Computed values

Compound  Space group  Theory  Result
monoclinic NaLiMnCO7P  P21  r2SCAN+U  field gradient Vzz (Na) -1.00 ×10²¹ V/m²; field gradient's asymmetry (Na) 0.53; quadrupole coupling size (Na) 2.51 MHz; highest NQR line (Na) 1.31 MHz; field gradient Vzz (Li) 0.119 ×10²¹ V/m²; field gradient's asymmetry (Li) 0.74
ZrSbSe  Immm  r2SCAN  field gradient Vzz (Zr) 5.88 ×10²¹ V/m²; field gradient's asymmetry (Zr) 0.22; quadrupole coupling size (Zr) 25.0 MHz; highest NQR line (Zr) 7.44 MHz; field gradient Vzz (Sb) 25.0 ×10²¹ V/m²; field gradient's asymmetry (Sb) 0.57
monoclinic Rh6MgB5  C2/m  r2SCAN  field gradient Vzz (Mg) 1.87 ×10²¹ V/m²; field gradient's asymmetry (Mg) 0.09; quadrupole coupling size (Mg) 9.00 MHz; highest NQR line (Mg) 2.70 MHz
Zr2Ta3Mo  R-3m  r2SCAN  field gradient Vzz (Zr) 2.81 ×10²¹ V/m²; field gradient's asymmetry (Zr) 0.00; quadrupole coupling size (Zr) 12.0 MHz; highest NQR line (Zr) 3.59 MHz; field gradient Vzz (Ta) 10.8 ×10²¹ V/m²; field gradient's asymmetry (Ta) 0.08
SrPt4In  F-43m  r2SCAN  field gradient Vzz (Sr) 0.00 ×10²¹ V/m²; field gradient Vzz (In) 0.00 ×10²¹ V/m²
tetragonal Ga2ZnSc  P4/mmm  r2SCAN  field gradient Vzz (Sc) -0.02 ×10²¹ V/m²; field gradient Vzz (Zn) 2.48 ×10²¹ V/m²; field gradient's asymmetry (Zn) 0.00; quadrupole coupling size (Zn) 7.31 MHz; highest NQR line (Zn) 2.19 MHz; field gradient Vzz (Ga) 6.84 ×10²¹ V/m²
rhombohedral GaIn2Pd4La  R-3m  r2SCAN  field gradient Vzz (La) -4.19 ×10²¹ V/m²; field gradient's asymmetry (La) 0.00; quadrupole coupling size (La) 20.9 MHz; highest NQR line (La) 4.48 MHz; field gradient Vzz (In) 8.09 ×10²¹ V/m²; field gradient's asymmetry (In) 0.00
orthorhombic GaMnFe2  Immm  r2SCAN  field gradient Vzz (Fe) -2.91 ×10²¹ V/m²; field gradient's asymmetry (Fe) 0.97; field gradient Vzz (Mn) -5.64 ×10²¹ V/m²; field gradient's asymmetry (Mn) 0.44; quadrupole coupling size (Mn) 45.0 MHz; highest NQR line (Mn) 13.0 MHz
hexagonal Mo2WSe2S4  P-6m2  r2SCAN+rVV10  field gradient Vzz (W) -14.1 ×10²¹ V/m²; field gradient's asymmetry (W) 0.00; field gradient Vzz (Mo) -8.19 ×10²¹ V/m²; field gradient's asymmetry (Mo) 0.00; quadrupole coupling size (Mo) 4.36 MHz; highest NQR line (Mo) 1.31 MHz
orthorhombic AuAgMg  Cmcm  r2SCAN  field gradient Vzz (Mg) 0.34 ×10²¹ V/m²; field gradient's asymmetry (Mg) 0.72; quadrupole coupling size (Mg) 1.63 MHz; highest NQR line (Mg) 0.453 MHz; field gradient Vzz (Ag) 0.89 ×10²¹ V/m²; field gradient's asymmetry (Ag) 0.69
Mg2Ag2Zn5Al  P4/mbm  r2SCAN  field gradient Vzz (Al) -1.79 ×10²¹ V/m²; field gradient's asymmetry (Al) 0.00; quadrupole coupling size (Al) 6.36 MHz; highest NQR line (Al) 1.91 MHz
orthorhombic Cu2Ag2F5  Imma  r2SCAN+U  field gradient Vzz (Ag) -4.47 ×10²¹ V/m²; field gradient's asymmetry (Ag) 0.96
monoclinic NiP4O12  C2/c  r2SCAN+U  field gradient Vzz (Ni) -6.13 ×10²¹ V/m²; field gradient's asymmetry (Ni) 0.34; quadrupole coupling size (Ni) 24.0 MHz; highest NQR line (Ni) 12.2 MHz
trigonal MnBiNaCl6  P-31c  r2SCAN+U+rVV10  field gradient Vzz (Na) 0.028 ×10²¹ V/m²; field gradient's asymmetry (Na) 0.00; quadrupole coupling size (Na) 0.070 MHz; highest NQR line (Na) 0.035 MHz; field gradient Vzz (Bi) 4.42 ×10²¹ V/m²; field gradient's asymmetry (Bi) 0.00
BaMg3Sn2  C2/m  r2SCAN  field gradient Vzz (Ba) 3.65 ×10²¹ V/m²; field gradient's asymmetry (Ba) 0.43; quadrupole coupling size (Ba) 20.8 MHz; highest NQR line (Ba) 10.7 MHz
rhombohedral ZnNa2K2As2  R-3m  r2SCAN+rVV10  field gradient Vzz (K) 0.52 ×10²¹ V/m²; field gradient's asymmetry (K) 0.00; quadrupole coupling size (K) 0.752 MHz; highest NQR line (K) 0.376 MHz; field gradient Vzz (Na) 1.46 ×10²¹ V/m²; field gradient's asymmetry (Na) 0.00